Computed values

PbMgO3 [R3c] by r2SCAN meta-GGA => magnetic moment 0.00 μB/atom
Nb2Te2Se [P21/m] by r2SCAN+rVV10 => magnetic moment 0.00 μB/atom
LiCu7P8N16 [I-4] by B3LYP => magnetic moment 0.00 μB/atom
Sr2ScNbO6 [P21/c] by r2SCAN meta-GGA => magnetic moment 0.00 μB/atom
Hf2ZrN [P63/mmc, hexagonal] by r2SCAN meta-GGA => magnetic moment 0.00 μB/atom
elpasolite-type (NH4)2NaInF6 by r2SCAN+rVV10 => magnetic moment 0.00 μB/atom
YHfSn [P4/nmm] by DFT (PBEsol) => magnetic moment 0.00 μB/atom
TbCu3Te3 [Pnnm, orthorhombic] by r2SCAN meta-GGA (remark: 4f moments left out) => magnetic moment 0.00 μB/atom